{"formula": "Mg2Cd2Se3S", "sg": "Cm", "xc": "PET-OMAD-S (machine-learned potential)", "Hill shear modulus [GPa]": 13.68, "Young's modulus (Voigt–Reuss–Hill average) [GPa]": 37.62, "highest zone-center phonon frequency of the computed cell [1/cm]": 315.8, "ΔE_mix vs. P3m1 MgCdS2 and P3m1 MgCdSe2 [meV per atom]": 10.79, "Poisson's ratio (Voigt–Reuss–Hill average)": 0.375, "longitudinal sound velocity vl (polycrystalline) [km s⁻¹]": 3.988}
{"formula": "TiSn3O8", "sg": "C222", "xc": "rigid-ion Morse (force field)", "Hill shear modulus [GPa]": 69.36, "Young's modulus (Voigt–Reuss–Hill average) [GPa]": 183.5, "ΔE_mix vs. I41/amd SnO2 and I41/amd TiO2 [meV per atom]": 7.075, "Poisson's ratio (Voigt–Reuss–Hill average)": 0.323, "longitudinal sound velocity vl (polycrystalline) [km s⁻¹]": 6.780, "aggregate shear-wave velocity VS [km s⁻¹]": 3.468}
{"formula": "WTeO6", "sg": "P21", "xc": "PBE", "cell volume per atom [Å³ per atom]": 13.6}
{"formula": "CoNi2S4", "sg": "Fddd", "case": "Fe-on-Co substitution, 1 in every 4 substituted", "xc": "r2SCAN", "remark": "doubtful", "average DOS within approximately ±0.4 eV of the Fermi level [states/eV per atom]": 0.490}
{"formula": "HfSeTe", "case": "Cl-on-Te substitution in a sheet, 25% Cl doping", "xc": "PBE", "thickness d from the bottommost to the topmost atom [angstrom]": 3.437, "average of the 3 shortest interatomic distances from the doping site [angstrom]": 2.672, "ΔA_atom/A_atom [%]": -3.108}
{"formula": "CdSb2", "sg": "Pna21", "case": "(100) surface, 5.7 Å thick", "xc": "PBE", "electron affinity [eV]": 3.50}
{"formula": "In4PSbAs2", "sg": "Pmm2", "xc": "PET-OMat-S (machine-learned potential)", "cell volume per atom [Å³ per atom]": 30.4}
{"formula": "Mg2SnSiN4", "sg": "Pc", "xc": "PBE", "remark": "doubtful: it includes the strain energy of another functional's geometry", "ΔEf [eV/atom]": -0.80}